Within r2SCAN with HSE06 band edges, Cs vacancy in CsTaB2O6 [Pmn21] (remark: further charges may be stable) is found to have a ZPL of the conduction-band-to-defect transition (initial charge state 0) of 3.63 eV, a reorganization energy for electron capture by the q = 0 defect of 1.54 eV, a ⟨ħω⟩ (e⁻ capture, initial q = 0) of 68 meV, a classical ΔE<sub>b</sub> for nonradiative electron capture at charge 0 of 0.71 eV, a luminescence band maximum for radiative capture of an electron by the defect with charge 0 of 2.09 eV and an emission FWHM at 300 K for electron capture in charge state 0 of 0.82 eV.

Within DFT (r2SCAN), the (110) Lu<sub>2</sub>Ta<sub>2</sub>O<sub>7</sub> surface [Fd-3m] (terminated by half a layer of O, with half a layer of LuTa, half a layer of O and LuTaO<sub>3</sub> beneath) is found to have an outward shift δz of outer O atoms with respect to mid-slab of -0.14 Å.

Within DFT (r2SCAN), the (100) MoSb<sub>2</sub>S surface [C2/m] (S-terminated, with Sb beneath) is found to have a workfunction of 5.3 eV.

Within DFT (r2SCAN), the (001) Cu<sub>3</sub>Nb<sub>2</sub>O<sub>8</sub> surface [P-1] (terminated by half a layer of Cu, with O beneath) is found to have an on-site magnetic moment μ of the outermost Cu atoms of 0.59 Bohr magnetons.

Within DFT (r2SCAN), the (100) MgCoGe surface [P4/nmm] (MgCoGe-terminated, with MgCoGe beneath) is found to have a workfunction of 4.3 eV.

Within DFT (r2SCAN), the (001) surface of layered perovskite Sr2RuO4 [I4/mmm] (ending in O over Sr) is found to have a mean of the two principal surface stresses (tension positive) of 1.3 N/m.

F on the O site in HfZr<sub>3</sub>O<sub>8</sub> [P1] (1a position (0.34, 0.36, 0.4), optimal growth conditions for forming this defect) was studied in r2SCAN with HSE06 band edges, where its formation energy (charge +1, Fermi level at VBM) equals -4.29 eV, its formation energy (charge 0, Fermi level at VBM) equals 0.64 eV and its formation energy (charge -1, Fermi level at VBM) equals 5.87 eV.

Within DFT (r2SCAN), the (101) SrMg<sub>2</sub>PtAu surface [I4mm] (Mg-terminated, with Au beneath) is found to have a workfunction of 3.5 eV.

A random mixed crystal of BaSrO (Ba fraction 0.369) [Fm-3m] was studied in hybrid DFT (HSE06), where its bandgap calculated with spin–orbit coupling (SOC) equals 3.97 eV.

Within DFT (r2SCAN), the (001) BaPtCd<sub>2</sub> surface [Cmcm] (Cd-terminated, with BaPt beneath) is found to have a surface energy per unit area of 0.7 J m-2.

Within hybrid DFT (HSE06), the (001) Cu<sub>2</sub>Al<sub>2</sub>TeS<sub>3</sub> surface [C2] (Cu-terminated, with Te beneath, from the bulk band edges) is found to have an EA of 3.4 eV.

Within r2SCAN+rVV10, BaSeS [Cmcm] is found to have a formation energy of -1.6 eV atom⁻¹.

Within DFT (r2SCAN), the (001) Zr<sub>6</sub>ON<sub>2</sub> surface [Pnnm] (Zr<sub>2</sub>N-terminated, with Zr<sub>2</sub>N beneath) is found to have a workfunction of 3.1 eV.

Within r2SCAN with HSE06 band edges, Na on the K site in potassium metaphosphate [P2<sub>1</sub>/c] (4e site, x = 0.23, y = 0.08, z = 0.88, in the growth limit that most favours the defect) is found to have a formation energy (charge 0, Fermi level at VBM) of 0.06 eV.

the (001) ZrNbCo<sub>2</sub> surface [P2<sub>1</sub>/m] (Zr-terminated, with Co beneath) was studied in DFT (r2SCAN), where its workfunction equals 2.7 eV.

Within DFT (r2SCAN), a neutral La vacancy in La<sub>2</sub>O<sub>2</sub>(O<sub>2</sub>) [C2/m] (La-rich regime) is found to have an unrelaxed E<sub>form</sub> of 14.77 eV and a total moment difference (final − initial) of 3 Bohr magnetons.

the (110) CsNbB<sub>2</sub>O<sub>6</sub> surface [Pmn2<sub>1</sub>] (B-terminated, with 2 O beneath) was studied in DFT (r2SCAN), where its surface energy per unit area equals 0.7 J m-2.

Within r2SCAN+rVV10 with HSE06 band edges, an interstitial H atom in SbOF<sub>3</sub> [P-1] is found to have an E(+1/-1) - E<sub>VBM</sub> of 3.71 eV and an E<sub>CBM</sub> - E(+1/-1) of 1.18 eV.

the (100) filled skutterudite BaPt<sub>4</sub>Ge<sub>12</sub> surface (terminated by 4 Ge, with 4 Pt beneath) was studied in DFT (r2SCAN), where its workfunction equals 4.7 eV.

Within r2SCAN+rVV10, Ag2IrCl6 [R-3] is found to have a formation energy of -0.7 eV atom⁻¹.

the (010) tungsten trioxide surface [P2<sub>1</sub>/c] (W-terminated, with O beneath) was studied in DFT (r2SCAN), where its outward shift δz of outer W atoms with respect to mid-slab equals -0.88 Å.

A Bi-on-In antisite in Ba<sub>2</sub>BiInSe<sub>5</sub> [Cmc2<sub>1</sub>] (at the allowed chemical potentials that minimize its formation energy) was studied in r2SCAN+rVV10 with HSE06 band edges (remark: further charges may be stable), where its formation energy (charge +2, Fermi level at VBM) equals 0.24 eV and its formation energy (charge 0, Fermi level at VBM) equals 0.17 eV.

Within DFT (r2SCAN), the (100) surface of Dy2Pd2In [P4/mbm] (ending in In over Pd and, on the other side, ending in Pd over Dy) is found to have a mean surface energy γ of 1.34 J m-2 and a mean direction-averaged surface stress (tensile positive) of 0.6 N/m.

Within DD-RSH-CAM, Co on the Mo site in yttrium molybdate [P-42<sub>1</sub>m] (site multiplicity 4, Wyckoff letter e, coordinates 0.21 0.71 0.64) is found to have an E(+1/0) - E<sub>VBM</sub> of 0.84 eV, an E<sub>CBM</sub> - E(+1/0) of 6.21 eV, an E(0/-1) - E<sub>VBM</sub> of 3.09 eV, an E<sub>CBM</sub> - E(0/-1) of 3.96 eV, an E(-1/-2) - E<sub>VBM</sub> of 3.80 eV and an E<sub>CBM</sub> - E(-1/-2) of 3.25 eV.

A Ti-on-Sr antisite in cubic strontium titanate was studied in r2SCAN with HSE06 band edges (remark: further charges may be stable; The perfect crystal gains by a distortion that a defect or a carrier set off in another calculation, so it is probably unstable at 0 K, and these numbers are for the undistorted form), where its number of unpaired electrons (q = +2) equals 0.00 and its number of unpaired electrons (q = +1) equals 1.

A neutral C vacancy in Zr<sub>3</sub>Ta<sub>2</sub>C<sub>5</sub> [R-3m] (6c site (0, 0, 0.3), under C-rich conditions) was studied in DFT (r2SCAN), where its formation enthalpy equals 0.9 eV.

A neutral Sc vacancy in Sc<sub>4</sub>PdAg<sub>3</sub> [P4/mmm] (2g (0, 0, 0.12), scandium-rich growth) was studied in DFT (r2SCAN), where its formation enthalpy equals 1.8 eV.

Dilute O on the C site in rock salt tantalum carbide was studied in DFT (r2SCAN) (remark: with a chemical potential of -0.36 eV for the replaced atom), where its ΔH<sub>sol</sub> (elemental solute reference) equals -2.93 eV.

Li on the Cd site in Na<sub>3</sub>Cd<sub>2</sub>AsO<sub>6</sub> [C2/m] was studied in r2SCAN with HSE06 band edges (remark: further charges may be stable), where its number of unpaired electrons (q = 0) equals 1 and its number of unpaired electrons (q = -1) equals 0.00.

Within r2SCAN with HSE06 band edges, Al on the Zn site in trirutile zinc tantalate is found to have an E(+1/0) - E<sub>VBM</sub> of 3.84 eV and an E<sub>CBM</sub> - E(+1/0) of 0.63 eV.

The (010) surface of ScMn2 [Cmcm] (ending in Mn over 2 Sc) was studied in DFT (r2SCAN), where its surface energy per unit area equals 1.7 J m-2.

the (11-23) LaIr<sub>3</sub>Si<sub>7</sub> surface [R-3c] (La-terminated, with Si beneath) was studied in DFT (r2SCAN), where its workfunction equals 3.2 eV.